Simulation summary

At the DFT-r2SCAN level, the (0001) face of hexagonal H3O3Y (space group P6_3/m) (5.2 Å thick film) shows a theoretical band-gap energy of 4.52 eV.
According to DFT-r2SCAN, the (0001) surface of Ta5Mo2 (space group R-3m) (19.5 Å film) has a theoretical band-gap energy of 0.00 eV.